DFT results

Tl₄WO₅ (P2₁, no. 4) was studied in r2SCAN with spin-orbit coupling, where its valley splitting at the valence band maximum (r2SCAN) equals 0.000 meV.
Within r2SCAN with spin-orbit coupling, TiAuAl (F4̄3m, no. 216) is found to have a valley splitting at the valence band maximum (r2SCAN) of 0.000 meV.
Within r2SCAN with spin-orbit coupling, TlBiCdTe₃ (R3m, no. 160) is found to have a valley splitting at the valence band maximum (r2SCAN) of 0.000 meV.
Within r2SCAN with spin-orbit coupling, KNa₂Sb (Fm3̄m, no. 225) is found to have a valley splitting at the valence band maximum (r2SCAN) of 0.000 meV.